* hydroxylated monoclinic (-111) HfO<sub>2</sub> with surface densities of 2.3 × 10¹⁴ cm⁻² terminal OH, 2.3 × 10¹⁴ cm⁻² bridging OH and 2.3 × 10¹⁴ cm⁻² H<sub>2</sub>O, surface Hf atom (bonded to 6 O, and to F of the adsorbate; 2.4 Å below the adsorbate-free surface's top heavy atom) beside reacted HF (split into F (on Hf) and H (on O)), coverage 0.76 per nm²: HSE06 ΔSCF on r2SCAN+rVV10 geometries (remark: its lab check passed, but had no case like this; its calibration, in a metal, may not carry over; other products may be lower; less sure for a transition metal in a compound) core-level Hf 4f7/2 binding energy (from the vacuum level of the adsorbate-free surface, calibrated to one measured line) 21.05 eV